Calculated properties

MgHg2Pb2Se5 (I-4m2); r²SCAN; hole mass (harmonic mean over directions) 0.829 m_e
CSe2 (P42/mnm); TASK (remark: doubtful); hole mass (harmonic mean over directions) 1.182 m_e